Compound & Symmetry & Method & Density [g/cm³] & Energy above competing phases [meV/atom] & Cohesive energy [eV/atom] \\
\hline
orthorhombic cadmium indium chloride (CdInCl3) & #62 & r2SCAN+rVV10 & 4.31 & -9 & 2.85 \\